First-principles data

(110) CoNi₂Cu surface in Pmm2, no. 25, 8.0 Å thick film
functional: WC
work function: 5.09 eV

ordered Hf₀.₅Ti₀.₅TeSe, 2D sheet
functional: DFT-PBE
work function: 4.98 eV